Calculated properties

According to LDA, a (112̄0)-oriented ordered CdS₀.₅Se₀.₅ surface (R3̄m) (7.9 Å thin film) (remark: doubtful: it includes the strain energy of another functional's geometry) has a surface energy σ of 0.78 J/m2.